Calculated properties

* copper in Fm-3m, #225, adsorbed Br* on the (111) facet, unreconstructed vicinal (557) surface with A-type steps (close-packed, square microfacet), terrace width 12.4 Å, one Br per 7.6 Å of step length, Br in the hcp hollow site at the terrace center, bound to 3 terrace Cu atoms: RPBE on rescaled PBEsol geometries (remark: not checked against measurements) E − E(most stable terrace site) 0.03 eV
* gaseous WClBr4, name: tetrabromochlorotungsten: G0W0@ωB97X-D3(BJ)//ωB97X-D3(BJ) (remark: not checked against measurements) ionization energy of occupied level 19, counted from the highest, degenerate levels grouped 26.0 eV
* third TS in the Zr-O bond-breaking reaction between HF2⁻(aq) and the ZrO2 model cluster Zr(OH)3-OZr(OH)3, 3 further explicit waters, etchant at 1 mol/L, a path on which the metal first binds the new group; at this point: Zr-O forms and Zr-O breaks: B3LYP-D4/C-PCM zirconium–oxygen separation along the bond to the leaving group 3.011 Å, modulus of the imaginary frequency ω_i 88 cm⁻¹, incipient Zr–O bond length 2.386 Å, attack angle relative to the bond to the leaving group 54 °
* near-interface B_Si in SiO2/4H-SiC (polar faces), in the 4H-SiC, 3.7 Å away from interface 1 with SiO2, Si face (0001): r2SCAN (remark: one site in one model; shallow levels aren't counted) stable charge state q at E_F = E_V (4H-SiC) 0.00 e, stable charge state at the CBM of 4H-SiC -1 e
* titanium at the coincidence-lattice interface of iridium (111) with the (0001) face of β-phase Si3N4, interfacial solute density of one atom per 1.60 nm², 25:3 surface cells in coincidence at 30°, Si3N4 side strained by 3.2% and 3.2%: r2SCAN (remark: this method missed its lab check; an idealized interface, with no sites tried inside the Si3N4; the fracture surfaces are metastable; includes a transfer of charge that parted faces wouldn't have) change in Griffith work of interfacial separation per solute atom (Rice-Wang, negative if embrittling), solute on the Si3N4 fracture surface 2.40 eV, change in work of separation per unit area, solute on the Si3N4 fracture surface 0.24 J/m2
* hexagonal lanthana in P-3m1, #164, C incorporated on the O sublattice (C_O), total magnetic moment 0 μB for q = +6 and 1 μB for q = +5, metastable configuration at q = +6: HISS (remark: one charge is never the lowest (negative U); an unsure charge correction; such values missed their lab check) relaxation energy in charge state +6, from the equilibrium geometry of charge state +5 2.41 eV, Huang–Rhys factor for lattice relaxation after the charge-state change +5 → +6, evaluated in charge state +6 56, ħω_eff, charge state q = +6, along the +6/+5 configuration coordinate 42 meV, relaxation energy in charge state +5, from the equilibrium geometry of charge state +6 1.70 eV, Huang–Rhys factor for lattice relaxation after the charge-state change +6 → +5, evaluated in charge state +5 37, ħω_eff, charge state q = +5, along the +6/+5 configuration coordinate 44 meV
* HfZrO4 in Pc, N on O's site next to Y on Zr's site, polar orthorhombic phase, Hf and Zr in alternate (001) planes, charge +1, spin 1/2, on the O site with 2 Hf and 1 Zr at a mean 2.11 Å, about C1 symmetry, nucleus: Hf with 6 O at 2.07 to 2.29 Å and 1 N at 2.23 Å, 2.23 Å from the atom with the most spin: HSE06 (remark: the isotropic part lacks core polarization) ¹⁷⁷Hf principal hyperfine coupling constant (smallest in magnitude) 2.59 MHz, intermediate-magnitude principal value of the ¹⁷⁷Hf hyperfine tensor 3.38 MHz, ¹⁷⁷Hf principal hyperfine coupling constant (largest in magnitude) 15.0 MHz
* Aurivillius-phase SrBi2Ta2O9 in Cmc21, Pt on Sr's site: r2SCAN with HSE06 band edges (remark: a further charge may be stable) most positive stable charge 4 e, lowest value of q among the stable charge states -2 e
* Mo(CO)6 on Si0.5Ge0.5(100) with mixed Si–Ge dimers, OH on the Si end and H on the Ge end, on alternate sides of the row, undissociated, 0.82 molecules/nm²: RPBE-D3//r2SCAN+rVV10 (remark: not checked against measurements; one random arrangement of the alloy) energy of adsorption, negative when adsorption is favorable -0.53 eV
* the aqueous cleavage of the Si-O bond of Si(CH=CH2)(CH3)2-OSiH3 (a cluster model of a silylated oxide or low-k film) by HF, 3 further explicit waters, etchant at 1 mol/L, associative path: ωB97M-V/SMD//B3LYP-D4 (remark: this method missed its lab check) gas-phase electronic term ΔE‡_gas of the Gibbs energy of activation at 25 °C 77.9 kJ/mol, implicit solvation contribution to the free energy barrier at 25 °C -39.0 kJ/mol, ZPE contribution to ΔG‡ at 25 °C 4.8 kJ/mol, thermal enthalpy term ΔH‡_therm of the Gibbs energy of activation at 25 °C -2.3 kJ/mol, ΔG‡ − ΔH‡ at 25 °C (entropic term, −TΔS‡) 57.1 kJ/mol
* GeO2-covered Ge(001) (model #2), Ge dangling bond (backed by three Ge) (charge -1; 2.0 Å into the Ge from the interface; nearest its centre are Ge at 0.0 Å, Ge at 2.5 Å and Ge at 2.5 Å) in a stack: PBEsol on HSE06 geometries (remark: atoms' shifts narrowly missed their lab check; one small model of the interface) defect-induced Ge 2p BE shift in the initial-state approximation (one atom, 0.0 Å from the defect center) -0.76 eV, change in Ge 2p binding energy on introducing the defect (initial-state model, 3-atom average at 2.5 Å from the defect centre) -0.40 eV, defect-induced O 1s BE shift in the initial-state approximation (one atom, 3.5 Å from the defect center) -0.30 eV, defect-induced ΔE_B(O 1s) (initial state, one atom 3.6 Å from the defect center, lower of 2 distinct values there) -0.27 eV, initial-state ΔBE(O 1s) due to the defect (single atom, higher ΔBE of 2 site types 3.6 Å from defect center) -0.19 eV, defect-induced ΔE_B(Ge 2p) (initial state, one atom 3.8 Å from the defect center, lower of 2 distinct values there) -0.30 eV
* wurtzite gallium(III) nitride, Cd incorporated on the Ga sublattice next to In incorporated on the Ga sublattice (Cd_Ga–In_Ga), charge 0, spin 1/2, about Cs symmetry, nucleus: N with 2 Ga at 1.89 Å, 1 In at 2.11 Å and 1 Cd at 2.14 Å, 3.39 Å from the atom with the most spin: PBEsol on HSE06 geometries ¹⁴N Fermi contact hyperfine constant 4.51 MHz, dipolar hyperfine coupling T of ¹⁴N (A∥ = A_iso + 2T) 6.36 MHz, ¹⁴N quadrupole coupling constant e²qQ/h 0.64 MHz, Voronoi atomic spin population ρ 0.131 electrons